Calculations on CsTlIn₂Cl₄ (space group #10) with HSE (remark: doubtful) yield a direction-averaged hole mass m_h (harmonic mean) of 1.298 m_0.
Calculations on Cd₂Sn₂SiO₈ (space group #12) with PBEsol+D3 (remark: doubtful) yield a direction-averaged hole mass m_h (harmonic mean) of 1.329 m_0.
Calculations on NaGaAsH (space group P63mc) with r²SCAN yield a direction-averaged hole mass m_h (harmonic mean) of 0.222 m_0 and a median optical transition energy of 4.531 eV.
With GGA-PBEsol, we obtain for Ce2TiO6 (space group P-3m1) (remark: doubtful) a direction-averaged hole mass m_h (harmonic mean) of 0.997 m_0.
Calculations on C₆H₆BrN (space group #11) (P = 1.5 GPa) with PBEsol+D3 (remark: doubtful) yield a direction-averaged hole mass m_h (harmonic mean) of 3.687 m_0.
Calculations on C₆H₈O₄ (space group #1) (P = 4 GPa) with LDA (remark: doubtful) yield a direction-averaged hole mass m_h (harmonic mean) of 4.111 m_0.
Calculations on Ge₂SSe (space group #31) ((010) plane strained biaxially by -0.8%) with MS2 yield a direction-averaged hole mass m_h (harmonic mean) of 0.325 m_0.
With GLLB-SC, we obtain for Hf₃Br₂Cl₄ (space group #156) ((0001) plane strained biaxially by -2.25%) a direction-averaged hole mass m_h (harmonic mean) of 0.593 m_0.
Calculations on AgBiSiSe₄ (space group #82) with MS2 yield a direction-averaged hole mass m_h (harmonic mean) of 0.486 m_0.
With r2SCAN+D3(BJ), we obtain for C₁₆H₁₁BrO (space group #14) (P = 1.5 GPa) a direction-averaged hole mass m_h (harmonic mean) of 3.150 m_0.
Calculations on Cs₂TlCl₅ (space group #107) with LDA yield a direction-averaged hole mass m_h (harmonic mean) of 1.603 m_0, a Voigt–Reuss–Hill shear modulus of 5.32 GPa, a VRH Young's modulus of 14.61 GPa, a stiffness matrix element C11 of 24.90 GPa and a stiffness matrix element C12 of 13.79 GPa.
Calculations on B₇N₄P₃ (space group #119) (under uniaxial strain of +2% in the [100] direction) with r²SCAN yield a direction-averaged hole mass m_h (harmonic mean) of 0.346 m_0, an elastic strain energy of 5.134 meV atom⁻¹ and a uniaxial stress (+ tensile, − compressive) of 10.25 GPa.